{"compound": "WCrCoCaSe6", "space_group": "#1", "method": "r²SCAN", "E_f [eV atom⁻¹]": -0.86}
{"compound": "Rh7Mn9Li7O32", "space_group": "#1", "method": "r2SCAN+U", "E_f [eV atom⁻¹]": -1.75}